{"compound": "tetragonal In4ScY7N12", "space_group": "I4/mmm, #139", "method": "r2SCAN", "mean electron effective mass [m_e]": 0.12}
{"compound": "tetragonal WBa2TeO8", "space_group": "I-4, #82", "method": "PBE", "mean electron effective mass [m_e]": 1.01}